Simulation summary

With r2SCAN, we obtain for Sn₇Mn₂La₃ in Cmmm a La 5d partial density of states at the Fermi level per eV per La atom of 0.42, a La 4f partial density of states at the Fermi level per eV per La atom of 0.12, a Mn 3d partial density of states at the Fermi level per eV per Mn atom of 0.54, a Sn 5s partial density of states at the Fermi level per eV per Sn atom of 0.046 and a Sn 5p partial density of states at the Fermi level per eV per Sn atom of 0.27.
Calculations on Zn₉Cu₂La₃ in Immm with r2SCAN yield a reflectivity (450 nm) of 63 %, a reflectivity (550 nm) of 62 %, a reflectivity (633 nm) of 63 % and a reflectivity (650 nm) of 64 %.
Calculations on RhRuP in F-43m with r2SCAN yield a ΔH_f of -0.60 eV atom⁻¹.
Calculations on Sc5RuGa4 in P4/mmm with r2SCAN yield an atomic volume of 18.2 Å3/atom.
Calculations on Ga₈Ag₃Mg₂ in C2/m with r2SCAN yield an atomic volume of 19.0 Å3/atom.
With r2SCAN, we obtain for Sn₃IrLa₄ in Pmm2 a d_NN(La–Ir) of 2.77 Å, a d_NN(Ir–Sn) of 2.81 Å, a smallest tin–tin separation d_min of 3.02 Å and a d_NN(La–Sn) of 3.19 Å.
With r2SCAN, we obtain for Zr3CNS in P-3m1 a mean Zr Bader volume of 12.4 Å³, a mean C Bader volume of 14.6 Å³, a mean N Bader volume of 13.1 Å³ and a mean S Bader volume of 20.9 Å³.
Calculations on CoNiSe₄ in P2/m with r2SCAN+rVV10 yield a net spin moment of 0.00 μ_B/atom.